Calculated properties

Crystal & Case & Functional & Remark & Transition-state energy referenced to the reactants at infinite separation [eV] & Activation barrier relative to the adsorbed state [eV] & ΔE, separated reactants → adsorbed products [eV] \\
\hline
α-cristobalite SiO2(101) with 4.9 single silanols per nm² & reaction O-[C3H9Si]* + MoO2Cl2 → O-MoOCl2(O[C3H9Si])* at a full inhibitor layer of (dimethylamino)trimethylsilane (bound by SiMe3(NMe2) + H* → SiC3H9* + C2H7N; 2.5 per nm²), 1.63 nm² cell & ωB97M-V//r2SCAN+rVV10 & not checked against measurements & 1.49 & 1.91 & -0.44 \\